When La3FeAl2O9 (P4/mmm) is calculated with PET-OMat-S (machine-learned potential), the elastic constant C44 is 124.5 GPa, the Poisson's ratio (Hill average) is 0.206, the longitudinal speed of sound in a polycrystal is 6.845 km/s, the transverse speed of sound in a polycrystal is 4.163 km/s and the elastic Debye temperature is 611.6 K.

We ran PET-OMAD-S (machine-learned potential) on Al4Bi2AsSb (P-42m) and found that its elastic constant C44 is 31.47 GPa, its Poisson's ratio (Hill average) is 0.281, its longitudinal speed of sound in a polycrystal is 3.952 km/s, its transverse speed of sound in a polycrystal is 2.181 km/s and its elastic Debye temperature is 236.1 K.

We ran MACE-MPA-0 (machine-learned potential) on AgCu7O4 (R-3m, No. 166) (remark: doubtful: it relaxed to a cell whose proportions differ from the given one's by over 8%) and found that its elastic constant C44 is 7.27 GPa, its Poisson's ratio (Hill average) is 0.459, its longitudinal speed of sound in a polycrystal is 4.141 km/s, its transverse speed of sound in a polycrystal is 1.142 km/s and its elastic Debye temperature is 161.7 K.

We ran PET-OMat-S (machine-learned potential) on Cs2PbCdBr6 (P4/mmm, No. 123) and found that its elastic constant C44 is 5.37 GPa, its Poisson's ratio (Hill average) is 0.313, its longitudinal speed of sound in a polycrystal is 2.654 km/s, its transverse speed of sound in a polycrystal is 1.385 km/s and its elastic Debye temperature is 135.4 K.

When LuTaO4 (R-3m, No. 166) is calculated with PET-OMat-S+D3(BJ) (machine-learned potential), the elastic constant C44 is 154.0 GPa, the Poisson's ratio (Hill average) is 0.290, the longitudinal speed of sound in a polycrystal is 6.100 km/s, the transverse speed of sound in a polycrystal is 3.318 km/s and the elastic Debye temperature is 497.5 K.

When Mn2FePt (P4/mmm) is calculated with SevenNet-0 (machine-learned potential), the elastic constant C44 is 107.6 GPa and the Poisson's ratio (Hill average) is 0.279.

We ran PET-OMat-S (machine-learned potential) on Be12Hf (I4/mmm, No. 139) and found that its elastic constant C44 is 123.6 GPa.

We ran PET-OMat-S (machine-learned potential) on TaNbC (P-3m1, No. 164) and found that its elastic constant C44 is 74.47 GPa, its Poisson's ratio (Hill average) is 0.307, its longitudinal speed of sound in a polycrystal is 5.593 km/s, its transverse speed of sound in a polycrystal is 2.950 km/s and its elastic Debye temperature is 406.2 K.

We ran DFT (PBEsol) on HfRuSi (F-43m, No. 216) and found that its elastic constant C44 is 33.31 GPa, its Poisson's ratio (Hill average) is 0.398, its longitudinal speed of sound in a polycrystal is 4.743 km/s, its transverse speed of sound in a polycrystal is 1.949 km/s and its elastic Debye temperature is 251.8 K.

We ran PET-OMat-S (machine-learned potential) on PtCu2Al6 (P-3m1) and found that its elastic constant C44 is 36.78 GPa, its Poisson's ratio (Hill average) is 0.327, its longitudinal speed of sound in a polycrystal is 5.364 km/s, its transverse speed of sound in a polycrystal is 2.720 km/s and its elastic Debye temperature is 356.0 K.

We ran DFT (PBEsol) on ZrN (Fm-3m, No. 225) (lattice parameters set to TiN values) and found that its elastic constant C44 is 126.3 GPa, its Poisson's ratio (Hill average) is 0.330, its longitudinal speed of sound in a polycrystal is 10.37 km/s, its transverse speed of sound in a polycrystal is 5.230 km/s and its elastic Debye temperature is 830.6 K. Experimentally, unstrained ZrN (B1, Fm-3m) has a Debye temperature of 515 K (calorimetric, computed per mole of metal atoms only, low-temperature specific heat).

We ran PET-OMat-S (machine-learned potential) on TaMnC (I-4m2, No. 119) (remark: not the ground state) and found that its elastic constant C44 is 65.42 GPa.